First-principles data

Compound  System  Functional  Remark  Result
unmodified anatase TiO2(001)  etch step CH2F2(g) → CH2 (on 2 O) + 2 F (each on 1 Ti), with the surface's Ti-O and Ti-O parted (CH2F2 breaking its C-F bond), 1.28 nm² cell  r2SCAN+rVV10  the surface is metastable, as it has a lower form  ZPE correction to the activation energy from the adsorbed state -0.03 eV; zero-point energy correction to the transition-state energy, relative to the separated reactants 0.02 eV; ZPE correction to E_ads before reaction 0.05 eV; difference in zero-point vibrational energy between the product and the separated reactants 0.06 eV
H-saturated 3C-SiC(001) (2×1) surface  reaction H* + H* → H2(g) (recombinative desorption) at the two atoms of one dimer (Si-H and Si-H), 1.52 nm² cell  r2SCAN+rVV10  other bonds change too  E_ZPE(TS) − E_ZPE(initial state) -0.12 eV; ZPE contribution to the reaction energy, taken to the separated products -0.21 eV
α-cristobalite SiO2(101) terminated by 4.9 non-geminal single silanol groups per nm²  reaction O-V(NEtMe)3* → O-V(NEtMe)(NMeCHMe)* + HNEtMe (hydrogen transfer between ligands; following O-H* + V(NEtMe)4 → O-V(NEtMe)3* + HNEtMe; the grafted V is bonded to one O of the surface), 1.63 nm² cell  r2SCAN+rVV10  -  E_ZPE(TS) − E_ZPE(initial state) -0.14 eV; ZPE contribution to the reaction energy, taken to the separated products -0.04 eV
H/Si(001)-(2×1), H-covered everywhere but the reaction site  reaction Si2Cl6(g) → Si2Cl5* + Cl* (dissociative adsorption) at neighbouring atoms of two dimers in one row (bare Si and bare Si), 2.36 nm² cell  r2SCAN+rVV10  -  ZPE correction to the activation barrier, relative to the adsorbed state -0.01 eV; zero-point energy correction to the transition-state energy relative to the separated reactants 0.00 eV; ZPE(adsorbed state before reaction) − ZPE(separated reactants) 0.02 eV; zero-point vibrational contribution to the energy of reaction, with the separated reactants as the zero of energy and the product as the final state 0.03 eV
clean AlAs(110) slab  reaction As(CH3)3(g) → As(CH3)2* + CH3* (dissociative adsorption; As(CH3)2 goes to the As atom and CH3 to the Al atom) at two bonded surface atoms (bare Al and bare As), 1.36 nm² cell  r2SCAN+rVV10  -  ZPE correction to the activation energy relative to the adsorbed state -0.11 eV; zero-point energy correction to the transition-state energy relative to the separated reactants -0.04 eV; change in zero-point energy upon adsorption, before any reaction 0.06 eV; zero-point correction to the overall reaction energy from separated reactants to product -0.02 eV
amorphous Al2O3 with an areal fluorine density of 7.2 atoms/nm²  etch step *AlF2 + HF(g) → *AlF2-F + H (on 1 O) (HF splitting its H-F bond), at a site with one Al that starts bonded to F at 1.65, F at 1.72, O at 1.79 and O at 1.82 Å, 1.11 nm² cell  r2SCAN+rVV10  one patch of a glass that a learned potential made; one site of one small amorphous model; the surface is metastable, as it has a lower form  zero-point energy correction to the barrier relative to the adsorbed reactant -0.04 eV; ZPE correction to the transition-state energy relative to the separated reactants 0.02 eV; ΔE_ZPE of adsorption into the pre-reaction state 0.06 eV; zero-point energy difference, product minus isolated reactants 0.13 eV
otherwise H-covered Si(001)-2×1, with its top layer of Ge  reaction Ga(C2H5)2* → GaH(C2H5)* + C2H4(g) (β-hydride elimination; the group's β H atom goes to the Ga atom that bore the alkyl) at the two atoms of one dimer (Ge-Ga(C2H5)2 and Ge-H), 2.36 nm² cell  r2SCAN+rVV10  -  zero-point correction to the reaction barrier -0.12 eV; ZPVE correction to the reaction energy to the separated products -0.19 eV
amorphous Si2N2O with surface concentrations [NH2] = 1.7 nm⁻², [OH] = 3.4 nm⁻² and [NH] = 3.4 nm⁻²  etch step (*NH)(*O)SiF2 + HF(g) + H2O(g) → (*O)SiF3···*NH2 + H2O(g) (HF adding across the Si-N back bond, with H2O as the proton's relay; once the site has reacted with 1 HF), at the Si that starts bonded to F at 1.58, F at 1.60, O at 1.62 and N at 1.68 Å, 1.18 nm² cell  r2SCAN+rVV10  one patch of a glass that a learned potential made; one site of one small amorphous model; the surface is metastable, as it has a lower form  zero-point energy correction to the barrier relative to the adsorbed reactant 0.04 eV; zero-point contribution to the pre-reaction co-adsorption energy of the two molecules 0.13 eV
Ru(0001) with 1.0 I/nm² on the terrace  etch step *Ru + *I → RuI(g) (the Ru is an adatom, and takes I from the terrace), 1.01 nm² cell  r2SCAN+rVV10  the saddle covers only part of the step  ZPE(TS) − ZPE(IS) 0.00 eV
bare amorphous InGaZnO4  etch step (*Br)(*O)2ZnBr → the surface without it + ZnBr2(g) (ZnBr2 leaving; once the site has reacted with 2 HBr), at the Zn that starts bonded to O at 1.92, O at 2.03, Br at 2.33 and Br at 2.63 Å, whose 1.92 Å bond breaks, whose 2.03 Å bond breaks, 1.16 nm² cell  r2SCAN+rVV10  it's only for a move to another site; one patch of a glass that a learned potential made; other bonds change too; the saddle covers only part of the step; the saddle may be that of another motion  ΔE_ZPE‡ -0.01 eV
clean InAs(110)  reaction As(CH3)3(g) → As(CH3)2* + CH3* (dissociative adsorption; As(CH3)2 goes to the As atom and CH3 to the In atom) at two bonded surface atoms (bare In and bare As), 1.57 nm² cell  r2SCAN+rVV10  -  ZPE correction to the activation barrier, relative to the adsorbed state -0.10 eV; zero-point energy correction to the transition-state energy relative to the separated reactants -0.04 eV; ZPE(adsorbed state before reaction) − ZPE(separated reactants) 0.05 eV; zero-point vibrational contribution to the energy of reaction, with the separated reactants as the zero of energy and the product as the final state -0.01 eV
SrO termination of the clean tetragonal SrTiO3(001) surface  etch step PF3(g) → F (on 3 Sr and 1 Ti) + PF2 (on 1 O and 2 Sr), with the surface's Ti-O, Sr-O and Sr-O parted (PF3 breaking its P-F bond), 1.21 nm² cell  r2SCAN+rVV10  the path starts from an adduct; the saddle covers only a later part of the step; the saddle may be that of another motion  vibrational zero-point correction to ΔE‡, relative to the first structure on the path 0.00 eV